Computed values

| Formula | System | Method | Normal stress (at 0% strain) [GPa] | Normal stress (at 3% strain) [GPa] | Normal stress (at 6% strain) [GPa] | Normal stress (at 9% strain) [GPa] | Normal stress (at 12% strain) [GPa] | Normal stress (at 15% strain) [GPa] |
|---|---|---|---|---|---|---|---|---|
| a perfect crystal of C11b WSi2 | pulled normal to (112) at 0 K with the lateral lattice held and no shear, in its smallest cell, which allows no slip, tension positive | DFT (PBEsol) | 0.2 | 13.6 | 23.5 | 30.5 | 34.7 | 36.3 |